monoclinic Co2NiSe4 (001), film 10.5 angstroms in thickness | DFT-r2SCAN | surface energy: 1.28 J/m²
RhSnY2 (100) [P2_1/m], film 11.6 angstroms in thickness | SevenNet-0 (machine-learned potential) | surface energy: 0.85 J/m²
IrMnTiZn (110) [F-43m], film 6.3 angstroms in thickness | MACE-MPA-0 (machine-learned potential) | surface energy: 1.85 J/m²
Ba2GeO2S2 (010) [P2_1/m], film 15.3 angstroms in thickness | DFT-PBEsol | surface energy: 0.47 J/m²
sodium aurate (100) [Cmcm], film 7.2 angstroms in thickness | r²SCAN+D4 | surface energy: 0.36 J/m²
TiMo2 [P-3m1], (11-20) surface, 8.8 Å film | DFT-HSE06 (remark: doubtful: it includes the strain energy of another functional's geometry) | surface energy: 2.76 J/m²
BaInRh2 (10-10) [R-3m], film 4.0 angstroms in thickness | DFT (LDA) | surface energy: 1.26 J/m²
Au2BaGa2 (100) [I4/mmm], film 4.5 angstroms in thickness | DFT-r2SCAN | surface energy: 0.79 J/m²
AlGa4La5 (101) [P4/mmm], film 7.3 angstroms in thickness | DFT-r2SCAN | surface energy: 1.02 J/m²
CuNi2Zr (100) [I4/mmm], film 3.8 angstroms in thickness | DFT-PBEsol | surface energy: 2.18 J/m²
AgKSe (100) [P4/nmm], film 8.9 angstroms in thickness | DFT-r2SCAN | surface energy: 0.39 J/m²
RuZr5 (100) [C2/m], film 10.2 angstroms in thickness | DFT-PBEsol | surface energy: 1.71 J/m²
BaMoSbO6 [P312], (11-20) surface, 10.8 Å film | DFT-HSE06 (remark: doubtful: it includes the strain energy of another functional's geometry) | surface energy: 0.38 J/m²
AgFSrTe (100) [P4/nmm], film 8.6 angstroms in thickness | DFT-HSE06 | surface energy: 0.49 J/m²
NiAs-type TiSe [P63/mmc], (11-20) surface, 10.1 Å film | DFT-HSE06 (remark: doubtful: it includes the strain energy of another functional's geometry) | surface energy: 0.89 J/m²
BiCaIO2 (110) [Cmcm], film 10.5 angstroms in thickness | r²SCAN+rVV10 | surface energy: 0.80 J/m²
C4MoW3 (11-20) [P-6m2], film 5.8 angstroms in thickness | DFT-HSE06 (remark: doubtful: it includes the strain energy of another functional's geometry) | surface energy: 4.14 J/m²
Bi2Ca2Cd (100) [Cmc2_1], film 9.5 angstroms in thickness | vdW-DF2 (remark: doubtful: it includes the strain energy of another functional's geometry) | surface energy: 0.61 J/m²
IrSnTe4 (010) [C2/m], film 8.2 angstroms in thickness | DFT-r2SCAN (remark: doubtful: it includes the strain energy of another functional's geometry) | surface energy: 0.61 J/m²
CuSbTe (110) [Pnma], film 8.2 angstroms in thickness | SCAN+rVV10 (remark: doubtful: it includes the strain energy of another functional's geometry) | surface energy: 0.59 J/m²
Bi2Hf3P2Ti (11-20) [P3m1], film 5.6 angstroms in thickness | GAM (remark: doubtful: it includes the strain energy of another functional's geometry) | surface energy: 1.26 J/m²
Au2MgSc (11-20) [P6_3/mmc], film 11.3 angstroms in thickness | vdW-DF2 (remark: doubtful: it includes the strain energy of another functional's geometry) | surface energy: 1.06 J/m²
GeLaTa (100) [P4/nmm], film 4.0 angstroms in thickness | BEEF-vdW (remark: doubtful: it includes the strain energy of another functional's geometry) | surface energy: 1.51 J/m²
Sc2SeTe (10-10) [R-3m], film 11.4 angstroms in thickness | DFT-HSE06 (remark: doubtful: it includes the strain energy of another functional's geometry) | surface energy: 0.82 J/m²
NTiW (110) [I4_1md], film 8.9 angstroms in thickness | PET-MAD-S 1.6 (machine-learned potential) | surface energy: 3.27 J/m²
Ca2Mg3Zn (10-10) [P6_3/mmc], film 10.6 angstroms in thickness | OFR2 (remark: doubtful: it includes the strain energy of another functional's geometry) | surface energy: 0.74 J/m²
AuPt2 (110) [I4/mmm], film 5.9 angstroms in thickness | DFT-PBEsol | surface energy: 1.90 J/m²
thallous triiodide (001) [Pnma], film 4.8 angstroms in thickness | WC (remark: doubtful: it includes the strain energy of another functional's geometry) | surface energy: 0.11 J/m²
AuInPd4 (100) [C2/m], film 12.6 angstroms in thickness | vdW-DF-C09 (remark: doubtful: it includes the strain energy of another functional's geometry) | surface energy: 1.99 J/m²
Hf5In2 (100) [C2/m], film 6.3 angstroms in thickness | DFT-PBEsol | surface energy: 1.84 J/m²
Fe2IrRh6 (001) [C2/m], film 6.4 angstroms in thickness | DFT-PBEsol | surface energy: 2.49 J/m²
AsCoHfZr (100) [P2_1/m], film 9.9 angstroms in thickness | rev-vdW-DF2 (remark: doubtful: it includes the strain energy of another functional's geometry) | surface energy: 1.74 J/m²